According to rev-vdW-DF2, the Langmuir–Hinshelwood step RhCl3* + BH2* → RhCl2* + BH2Cl* on Rh(111) has a Rh-Cl bond length in the transition state (breaking bond) of 2.78 Å, a Cl···B distance in the TS geometry (bond making) of 2.42 Å, a transition-state imaginary-mode wavenumber with immobile slab atoms, sign dropped of 131 1/cm, a q<sub>ads</sub>(TS), net Bader charge of -0.67 e and a ZPE(TS) − ZPE(reactant state) of 0.00 eV.